Computed values

YRhIrGa₂ (I4̄m2, no. 119)
functional: r2SCAN
mean Bader charge (Y): 1.84 e
mean Bader charge (Rh): -0.79 e
mean Bader charge (Ir): -1.25 e
mean Bader charge (Ga): 0.10 e

CaAu₇ (Fm3̄m, no. 225)
functional: r2SCAN
mean Bader charge (Ca): 1.41 e
mean Bader charge (Au): -0.20 e

Rb2In2B2P4O16(OH)2 (P-1)
functional: r2SCAN
mean Bader charge (Rb): 0.90 e
mean Bader charge (In): 2.14 e
mean Bader charge (H): 0.62 e
mean Bader charge (B): 2.46 e
mean Bader charge (P): 3.89 e
mean Bader charge (O): -1.54 e

Sc₃ZnGa₃Ge₂ (P6̄2m, no. 189)
functional: r2SCAN
mean Bader charge (Sc): 1.48 e
mean Bader charge (Zn): -0.49 e
mean Bader charge (Ga): -0.34 e
mean Bader charge (Ge): -1.46 e

Na₄HgI₄ (I4/m, no. 87)
functional: r²SCAN+rVV10
mean Bader charge (Na): 0.86 e
mean Bader charge (Hg): -0.06 e
mean Bader charge (I): -0.85 e

NbMnIr6 (P-6m2)
functional: r2SCAN
mean Bader charge (Nb): 1.63 e
mean Bader charge (Mn): 1.03 e
mean Bader charge (Ir): -0.44 e

Zr₅Co₂Ir (I4/mcm, no. 140)
functional: r2SCAN
mean Bader charge (Zr): 1.26 e
mean Bader charge (Co): -1.71 e
mean Bader charge (Ir): -2.91 e

YRh₃Ge₂ (P6₃/mmc, no. 194)
functional: r2SCAN
mean Bader charge (Y): 1.79 e
mean Bader charge (Rh): -0.71 e
mean Bader charge (Ge): 0.17 e

CaCoZn2Ga (P4/mmm)
functional: r2SCAN
mean Bader charge (Ca): 1.41 e
mean Bader charge (Co): -0.72 e
mean Bader charge (Zn): -0.21 e
mean Bader charge (Ga): -0.26 e

LaY₂Sb₃ (Immm, no. 71)
functional: r²SCAN+rVV10
mean Bader charge (La): 1.57 e
mean Bader charge (Y): 1.75 e
mean Bader charge (Sb): -1.69 e

HfTiAl6 (P4/mmm)
functional: r2SCAN
mean Bader charge (Hf): 0.65 e
mean Bader charge (Ti): 0.87 e
mean Bader charge (Al): -0.25 e

FeNi₂ (Cmcm, no. 63)
functional: r2SCAN
mean Bader charge (Fe): 0.23 e
mean Bader charge (Ni): -0.11 e

Na₂MgThS₄ (P2/m, no. 10)
functional: r2SCAN
mean Bader charge (Na): 0.86 e
mean Bader charge (Mg): 1.71 e
mean Bader charge (Th): 2.36 e
mean Bader charge (S): -1.45 e

LaNiIr (P6̄m2, no. 187)
functional: r2SCAN
mean Bader charge (La): 1.59 e
mean Bader charge (Ni): -0.35 e
mean Bader charge (Ir): -1.24 e

PdCu6Ag (P4/mmm)
functional: r2SCAN
mean Bader charge (Pd): -0.41 e
mean Bader charge (Cu): 0.10 e
mean Bader charge (Ag): -0.17 e

Y₂NiAu (P2₁/m, no. 11)
functional: r2SCAN
mean Bader charge (Y): 1.61 e
mean Bader charge (Ni): -1.37 e
mean Bader charge (Au): -1.86 e

SrMg₃Au (P2₁/m, no. 11)
functional: r2SCAN
mean Bader charge (Sr): 1.29 e
mean Bader charge (Mg): 0.53 e
mean Bader charge (Au): -2.89 e

Mg2Sb (P4/nmm)
functional: r2SCAN
mean Bader charge (Mg): 1.40 e
mean Bader charge (Sb): -2.81 e

FrCaBiCl₆ (P312, no. 149)
functional: r²SCAN+rVV10
mean Bader charge (Fr): 0.91 e
mean Bader charge (Ca): 1.60 e
mean Bader charge (Bi): 1.77 e
mean Bader charge (Cl): -0.71 e

Rb₃WF₈ (Cmc2₁, no. 36)
functional: r²SCAN+U
mean Bader charge (Rb): 0.92 e
mean Bader charge (W): 3.18 e
mean Bader charge (F): -0.74 e

Fr₃La(AsO₄)₂ (P3̄m1, no. 164)
functional: r2SCAN
mean Bader charge (Fr): 0.89 e
mean Bader charge (La): 2.27 e
mean Bader charge (As): 2.78 e
mean Bader charge (O): -1.31 e

Ba₄Nd₄Zn₃PtO₁₅ (P6₃mc, no. 186)
functional: r2SCAN
mean Bader charge (Ba): 1.56 e
mean Bader charge (Nd): 2.17 e
mean Bader charge (Zn): 1.22 e
mean Bader charge (Pt): 1.49 e
mean Bader charge (O): -1.34 e

Mg₄Te₃S (Pmn2₁, no. 31)
functional: r²SCAN+rVV10
mean Bader charge (Mg): 1.63 e
mean Bader charge (Te): -1.60 e
mean Bader charge (S): -1.71 e

AgZnRuF₆ (P3̄1c, no. 163)
functional: r2SCAN
mean Bader charge (Ag): 0.85 e
mean Bader charge (Zn): 1.51 e
mean Bader charge (Ru): 1.79 e
mean Bader charge (F): -0.69 e

TmPt2Si2 (I4/mmm)
functional: r2SCAN
mean Bader charge (Tm): 1.75 e
mean Bader charge (Pt): -1.39 e
mean Bader charge (Si): 0.52 e

Cs2NaGdCl6 (Fm-3m)
functional: r²SCAN+rVV10
mean Bader charge (Cs): 0.89 e
mean Bader charge (Na): 0.88 e
mean Bader charge (Gd): 2.09 e
mean Bader charge (Cl): -0.79 e

Pd₈PtAl₂ (C2/m, no. 12)
functional: r2SCAN
mean Bader charge (Pd): -0.36 e
mean Bader charge (Pt): -0.87 e
mean Bader charge (Al): 1.87 e

ZrRh₂Zn (P4/mmm, no. 123)
functional: r2SCAN
mean Bader charge (Zr): 1.67 e
mean Bader charge (Rh): -0.99 e
mean Bader charge (Zn): 0.31 e

LaCu₂Si (P6₃/mmc, no. 194)
functional: r2SCAN
mean Bader charge (La): 1.42 e
mean Bader charge (Cu): -0.47 e
mean Bader charge (Si): -0.48 e

CaLaAgSe₃ (Cmcm, no. 63)
functional: r²SCAN+rVV10
mean Bader charge (Ag): 0.09 e
mean Bader charge (Ca): 1.54 e
mean Bader charge (La): 1.81 e
mean Bader charge (Se): -1.15 e

Sn2GeS4 (Cm)
functional: r²SCAN+rVV10
mean Bader charge (Sn): 1.07 e
mean Bader charge (Ge): 1.41 e
mean Bader charge (S): -0.89 e

SrLa₂Zn₆ (P6/mmm, no. 191)
functional: r2SCAN
mean Bader charge (Sr): 1.33 e
mean Bader charge (La): 1.36 e
mean Bader charge (Zn): -0.68 e